First-principles data

Within DFT-r2SCAN, BaInSn (space group P-6m2) is found to have a volume of 35 Å³ per atom.
tetragonal AsP$_2$Sn$_3$ (space group I4/mmm, tetragonal) was studied in DFT-r2SCAN, where its states at the Fermi level per eV per atom of its element (Sn 5s) equals 0.14, its states at the Fermi level per eV per atom of its element (Sn 5p) equals 0.20, its states at the Fermi level per eV per atom of its element (As 4s) equals 0.023, its states at the Fermi level per eV per atom of its element (As 4p) equals 0.24 and its states at the Fermi level per eV per atom of its element (P 3p) equals 0.25.
Within r2SCAN+rVV10, tetragonal AsBaBiCu (space group P4/nmm, tetragonal) is found to have a density of 7.39 g/cm³.
monoclinic AuIn$_2$ (space group C2/m, monoclinic) was studied in DFT-r2SCAN, where its reflectance (450 nm) equals 76 %, its reflectance (550 nm) equals 74 %, its reflectance (633 nm) equals 72 % and its reflectance (650 nm) equals 72 %.